Calculated properties

Crystal; Space group; Case; Theory; Remark; Result
Pt1 Ru1; Pm-3m; -; PBEsol+DMFT; -; "maximum long-time d-shell magnetic moment in the paramagnetic phase 0.397 Bohr magnetons; largest instantaneous d-shell magnetic moment 1.667 Bohr magnetons; quasi-particle mass in units of the bare band mass 1.317"
Hg1 Mo3; Pm-3n; -; PBEsol+DMFT; -; "maximum long-time d-shell magnetic moment in the paramagnetic phase 0.030 Bohr magnetons; largest instantaneous d-shell magnetic moment 1.784 Bohr magnetons; quasi-particle mass in units of the bare band mass 1.123"
MnSiN2; P63/mmc; -; PBEsol+DMFT; not the ground state; "maximum long-time d-shell magnetic moment in the paramagnetic phase 2.884 Bohr magnetons; largest instantaneous d-shell magnetic moment 3.142 Bohr magnetons"
Al1 Co4 Ge1 Mn2; P4/mmm; +1.5% [001] uniaxial strain; PBEsol+DMFT; -; "maximum long-time d-shell magnetic moment in the paramagnetic phase 3.361 Bohr magnetons; largest instantaneous d-shell magnetic moment 3.552 Bohr magnetons"
Mn1 Pb4; Fmmm; (001) plane strained biaxially by +1%; PBEsol+DMFT; not the ground state; "maximum long-time d-shell magnetic moment in the paramagnetic phase 3.553 Bohr magnetons; largest instantaneous d-shell magnetic moment 3.684 Bohr magnetons"
1T-molybdenum disulfide; P-3m1; -; PBEsol+DMFT; -; "maximum long-time d-shell magnetic moment in the paramagnetic phase 0.116 Bohr magnetons; largest instantaneous d-shell magnetic moment 1.769 Bohr magnetons; quasi-particle mass in units of the bare band mass 1.093"
Ge2 Ni1 Y1; Cmcm; -; PBEsol+DMFT; -; "maximum long-time d-shell magnetic moment in the paramagnetic phase 0.030 Bohr magnetons; largest instantaneous d-shell magnetic moment 0.974 Bohr magnetons; quasi-particle mass in units of the bare band mass 1.085"
Ge1 La1 Mn2 Si1; I4mm; (001) plane strained biaxially by +1%; PBEsol+DMFT; -; "maximum long-time d-shell magnetic moment in the paramagnetic phase 2.183 Bohr magnetons; largest instantaneous d-shell magnetic moment 2.781 Bohr magnetons"
C4 Hf1 Nb1 Ta1 Ti1; P-1; -; PBEsol+DMFT; -; "maximum long-time d-shell magnetic moment in the paramagnetic phase 0.053 Bohr magnetons; largest instantaneous d-shell magnetic moment 1.650 Bohr magnetons; quasi-particle mass in units of the bare band mass 1.037"
iron monoboride (FeB); P-6m2; +1.5% [1-100] uniaxial strain, lateral dimensions fixed; PBEsol+DMFT; -; "maximum long-time d-shell magnetic moment in the paramagnetic phase 0.167 Bohr magnetons; largest instantaneous d-shell magnetic moment 1.646 Bohr magnetons; quasi-particle mass in units of the bare band mass 1.400"
Co5 Ir1; P4/mmm; -; PBEsol+DMFT; -; "maximum long-time d-shell magnetic moment in the paramagnetic phase 0.841 Bohr magnetons; largest instantaneous d-shell magnetic moment 1.633 Bohr magnetons; quasi-particle mass in units of the bare band mass 2.161"
Nb1 S1 Se1; R-3m; -; PBEsol+DMFT; -; "maximum long-time d-shell magnetic moment in the paramagnetic phase 0.159 Bohr magnetons; largest instantaneous d-shell magnetic moment 1.707 Bohr magnetons; quasi-particle mass in units of the bare band mass 1.120"
Co2 Cu3 Mo3; R32; -; PBEsol+DMFT; -; "maximum long-time d-shell magnetic moment in the paramagnetic phase 0.266 Bohr magnetons; largest instantaneous d-shell magnetic moment 1.795 Bohr magnetons; quasi-particle mass in units of the bare band mass 1.322"
Co1 Ni5; C2/m; -; PBEsol+DMFT; -; "maximum long-time d-shell magnetic moment in the paramagnetic phase 1.286 Bohr magnetons; largest instantaneous d-shell magnetic moment 1.754 Bohr magnetons; quasi-particle mass in units of the bare band mass 2.523"
Nb2 S8 Ti1 V1; P-3m1; -; PBEsol+DMFT; -; "maximum long-time d-shell magnetic moment in the paramagnetic phase 1.027 Bohr magnetons; largest instantaneous d-shell magnetic moment 2.076 Bohr magnetons; quasi-particle mass in units of the bare band mass 1.541"
C12H20CoN2O12; C2/m; -; PBEsol+DMFT; -; "maximum long-time d-shell magnetic moment in the paramagnetic phase 2.878 Bohr magnetons; largest instantaneous d-shell magnetic moment 2.898 Bohr magnetons"
Hf1 Ni1 O6 Sr2; P4/mmm; (110) plane strained biaxially by -1.5%; PBEsol+DMFT; -; "maximum long-time d-shell magnetic moment in the paramagnetic phase 0.200 Bohr magnetons; largest instantaneous d-shell magnetic moment 1.231 Bohr magnetons; quasi-particle mass in units of the bare band mass 1.159"
Co1 Hf1 Ir1 Sc1; F-43m; (110) in-plane biaxial strain of +2%, no out-of-plane cell relaxation; PBEsol+DMFT; -; "maximum long-time d-shell magnetic moment in the paramagnetic phase 0.697 Bohr magnetons; largest instantaneous d-shell magnetic moment 1.530 Bohr magnetons; quasi-particle mass in units of the bare band mass 2.023"
Cl2 Co1 O2 Pb2; I4/mmm; -; PBEsol+DMFT; -; "maximum long-time d-shell magnetic moment in the paramagnetic phase 2.861 Bohr magnetons; largest instantaneous d-shell magnetic moment 2.890 Bohr magnetons"
Nb1 Se4 Te2 V2; P-6m2; -; PBEsol+DMFT; -; "maximum long-time d-shell magnetic moment in the paramagnetic phase 0.669 Bohr magnetons; largest instantaneous d-shell magnetic moment 1.917 Bohr magnetons; quasi-particle mass in units of the bare band mass 1.427"
Co3 Nb2 Ru1 Si4; P-4m2; at a pressure of 15 GPa; PBEsol+DMFT; -; "maximum long-time d-shell magnetic moment in the paramagnetic phase 0.083 Bohr magnetons; largest instantaneous d-shell magnetic moment 1.724 Bohr magnetons; quasi-particle mass in units of the bare band mass 1.162"
Al1 Co1 Mn1 Pt1; F-43m; (110) plane strained biaxially by -0.5%; PBEsol+DMFT; -; "maximum long-time d-shell magnetic moment in the paramagnetic phase 3.622 Bohr magnetons; largest instantaneous d-shell magnetic moment 3.765 Bohr magnetons"
nickel titanate (NiTiO3); R-3; R-3-ordered, unlike-pair fraction 62%; PBEsol+DMFT; not the ground state; "maximum long-time d-shell magnetic moment in the paramagnetic phase 1.854 Bohr magnetons; largest instantaneous d-shell magnetic moment 1.898 Bohr magnetons"
Ag6 Hf1 Mg3 Ti2; Cmmm; +1% [100] uniaxial strain; PBEsol+DMFT; -; "maximum long-time d-shell magnetic moment in the paramagnetic phase 0.775 Bohr magnetons; largest instantaneous d-shell magnetic moment 1.815 Bohr magnetons; quasi-particle mass in units of the bare band mass 1.540"
Ag3 Co5; Pmm2; same cell size and shape as Co5Pd3; PBEsol+DMFT; -; "maximum long-time d-shell magnetic moment in the paramagnetic phase 1.374 Bohr magnetons; largest instantaneous d-shell magnetic moment 1.744 Bohr magnetons; quasi-particle mass in units of the bare band mass 3.467"
Ca2 Ge2 Ir3 P2 Pd1; C2; -; PBEsol+DMFT; -; "maximum long-time d-shell magnetic moment in the paramagnetic phase 0.026 Bohr magnetons; largest instantaneous d-shell magnetic moment 0.715 Bohr magnetons; quasi-particle mass in units of the bare band mass 1.005"
Hf3V4N7; C2/m; -; PBEsol+DMFT; -; "maximum long-time d-shell magnetic moment in the paramagnetic phase 0.302 Bohr magnetons; largest instantaneous d-shell magnetic moment 1.747 Bohr magnetons; quasi-particle mass in units of the bare band mass 1.446"
Cu1 F6 Li3; R3; -; PBEsol+DMFT; -; "maximum long-time d-shell magnetic moment in the paramagnetic phase 1.791 Bohr magnetons; largest instantaneous d-shell magnetic moment 1.840 Bohr magnetons"
Mn3Fe3PdNi; C2/m; -; PBEsol+DMFT; -; "maximum long-time d-shell magnetic moment in the paramagnetic phase 3.319 Bohr magnetons; largest instantaneous d-shell magnetic moment 3.530 Bohr magnetons"
La2FeGe4; Amm2; -; PBEsol+DMFT; -; "maximum long-time d-shell magnetic moment in the paramagnetic phase 0.980 Bohr magnetons; largest instantaneous d-shell magnetic moment 1.911 Bohr magnetons; quasi-particle mass in units of the bare band mass 1.690"
Zn2CrAl3O8; R-3m; -; PBEsol+DMFT; -; "maximum long-time d-shell magnetic moment in the paramagnetic phase 2.948 Bohr magnetons; largest instantaneous d-shell magnetic moment 3.080 Bohr magnetons"
Co1 Nb1 Se2; P-4m2; (001) plane strained biaxially by +1.2%; PBEsol+DMFT; -; "maximum long-time d-shell magnetic moment in the paramagnetic phase 0.489 Bohr magnetons; largest instantaneous d-shell magnetic moment 1.712 Bohr magnetons; quasi-particle mass in units of the bare band mass 1.620"